formula  space group  system  functional  remark  substitution energy [eV]
potassium thallium bromide (KTl$_{4}$Br$_{5}$)  Immm  $\mathrm{S_{Br}}$ (site 1 of 3), site fraction 1/15  PET-MAD-S 1.6 (machine-learned potential)  -  2.0
intermetallic AuIn$_{2}$  Fm$\bar{3}$m  $\mathrm{Mn_{Au}}$, site fraction 1/8  PET-OMat-S (machine-learned potential)  -  1.2
Cd$_{3}$ZnSeTe$_{3}$  Pmm2  $\mathrm{Ga_{Cd}}$ (next to 1 Se and 3 Te), site fraction 1/12  DFT (PBEsol)  doubtful  0.8
Sr2AlNbO6  Fm-3m  Ru substituting for Nb, 1 in 4  HSE06 hybrid DFT  doubtful: it includes the strain energy of another functional's geometry  7.0
wurtzite-stannite Cu$_{2}$HgSiS$_{4}$  -  $\mathrm{Sn_{Hg}}$, site fraction 1/4  BEEF-vdW  doubtful: it includes the strain energy of another functional's geometry  -0.4
CaRuFeSi2  I-4m2  Os substituting for Fe, 1 in 5  MACE-MPA-0 (machine-learned potential)  -  -0.2
titanium tungsten niobium selenide (TiW$_{2}$NbSe$_{8}$)  P$\bar{6}$m2  $\mathrm{Ta_{W}}$, site fraction 1/8  OFR2  doubtful: it includes the strain energy of another functional's geometry  -0.8
In$_{3}$Ga$_{3}$As$_{2}$Sb$_{4}$  Pmm2  $\mathrm{B_{Ga}}$ (site 1 of 3), site fraction 1/6  PET-OMAD-S+D3(BJ) (machine-learned potential)  -  1.4
K$_{2}$VCl$_{3}$F  Immm  $\mathrm{Se_{Cl}}$ (next to 1 V), site fraction 1/15  r2SCAN meta-GGA  not the ground state  1.9
ZrTiSi$_{2}$O$_{8}$  Cm  $\mathrm{Ta_{Ti}}$, site fraction 1/4  r2SCAN meta-GGA  -  1.4
intermetallic Ir$_{3}$Ni$_{4}$  I4/mmm  $\mathrm{Rh_{Ir}}$ (next to 8 Ir and 4 Ni), site fraction 1/15  r2SCAN+rVV10  -  0.0
Cd$_{4}$ZnS$_{4}$Te  I$\bar{4}$m2  $\mathrm{As_{S}}$ (next to 4 Cd), site fraction 1/12  SevenNet-l3i5 (machine-learned potential)  -  1.6